First-principles data

Cs2LiAlCl6 (P-3m1) was studied in the Bethe-Salpeter equation for an X-ray absorption spectrum (on r²SCAN's bands), where its cross-section at the first peak of the Li K edge by the Bethe-Salpeter equation equals 18.8 Mb.